{"compound": "AuPSn2O6", "space_group": "No. 25", "method": "PBE", "a-axis lattice constant [Å]": 3.994, "lattice parameter b [Å]": 8.317, "c [Å]": 4.047, "ρ_calc [g cm⁻³]": 6.934, "mean NN distance [Å]": 1.985}